First-principles data

Compound, Symmetry, Case, Theory, Remark, Result
the gas-phase reaction SnEt2 → SnHEt + C2H4, -, -, r2SCAN-D4//PBE0-D3(BJ), not checked against measurements, reaction enthalpy at 298 K 114.2 kJ/mol
one S dopant at a first-layer Pd lattice site of the Pd(111) slab, -, -, r2SCAN+rVV10 on rescaled rev-vdW-DF2 geometries, the same calculation in rev-vdW-DF2 missed its lab check on pure metals, "substitution energy (S taken from gaseous H2S minus H2, Pd returned to solid Pd) -1.08 eV; segregation energy (from the like site 4.5 Å deep, negative if this site is favored) -1.07 eV"
reaction InCl2⁺(g) → InCl(g) + Cl⁺(g), -, -, ωB97M-V//ωB97X-D3(BJ), not checked against measurements, dissociation energy at 0 K 6.77 eV
antimony adatom on free-standing single-layer 1T-PtS2, -, -, HSE06, not checked against measurements, binding energy of the free neutral atom to the sheet (positive if bound) 0.73 eV
a-InGaZnO4, -, "In atom (bonded to 5 O; to 6 O without the defect; 2.90 Å from the defect) at interstitial H (charge +1; as a hydroxyl; nearest metals Zn at 2.4 Å, In at 2.7 Å, In at 2.9 Å, Zn at 2.9 Å and In at 2.9 Å)", HSE06 on r2SCAN geometries, "such values missed their lab check, which had only other elements; a learned potential made the glass; includes a lasting rearrangement of the glass", quadrupole coupling C_Q of ¹¹⁵In 261 MHz
In–N bond cleavage in In(OH)2(H2O)-NHIn(OH)2(H2O) (a cluster model of InN) by HF in aqueous solution, -, "extra explicit waters: 3, etchant: 1 M, path: new group binds to the metal first", ωB97M-V/SMD//B3LYP-D4, "this method missed its lab check; the metal has fewer neighbors than in many solids, so may react far more easily than its film; the metal may hold too few waters; ωB97M-V's barriers on metals are below measured ones; forms with a further bridge, which can be much lower, were left out", "Gibbs energy barrier at 25 °C (largest rise from the reactants or any minimum reached first) 77.7 kJ/mol; log10 of the Eyring rate per bond in s⁻¹ (25 °C, 1 mol/L of etchant) -0.8"
the aqueous cleavage of the Si-H bond of Si(GeH3)2(SiH3)-H (a cluster model of SiGe) by OH⁻, -, "3 further explicit waters, etchant at 1 mol/L, associative path", ωB97M-V/C-PCM//B3LYP-D4, this method missed its lab check; the change with temperature is unreliable, "log10 of the Eyring rate per bond in s⁻¹ (80 °C, 1 mol/L of etchant) 0.7"
orthorhombic Ni2 Sc3 Si3, "Cmcm, no. 63", r2SCAN-optimized geometry with lattice parameters a < b < c, r²SCAN, -, mean Fermi velocity 3.90 ×10⁵ m/s